Q: What does a mean-field microkinetic model on RPBE//rev-vdW-DF2 (worse than guessing on published processes) give for W thermal ALD on W(110) with WF6 as the precursor and CH3OH as the co-reactant (doses: 10 Pa for 2 s then 100 Pa for 10 s, with 5 s purges) (remark: this model missed its lab check; saturation is unsure, as dense layers rebuild the surface; no growth of W, with solid C favoured; that may be false, as this functional puts deposition too far uphill; not yet steady)?
A: The net W growth per cycle (400 °C) is -0.12 atoms/nm².